According to r2SCAN, orthorhombic BaBi2Fe3MnO10Rb [Pmm2] has a volumetric mass density of 7.06 g cm⁻³ and a cohesive energy Ec of 4.72 eV atom⁻¹.
At the r2SCAN+rVV10 level, monoclinic BCoTe3 [C2/m] shows a volumetric mass density of 6.83 g cm⁻³, a formation energy ΔEcp relative to the most competing phases of 76 meV/atom, a cohesive energy Ec of 3.81 eV atom⁻¹ and a N(EF) of 0.39 per eV per atom.
According to r2SCAN, monoclinic PtSn3Ta2 [P2/c] has a volumetric mass density of 11.67 g cm⁻³, a formation energy ΔEcp relative to the most competing phases of 87 meV/atom, a cohesive energy Ec of 5.43 eV atom⁻¹ and a N(EF) of 0.53 per eV per atom.
According to r2SCAN+rVV10, tetragonal AlO2PS2 [P4_2/m] has a volumetric mass density of 2.21 g cm⁻³, a formation energy ΔEcp relative to the most competing phases of 78 meV/atom and a cohesive energy Ec of 4.91 eV atom⁻¹.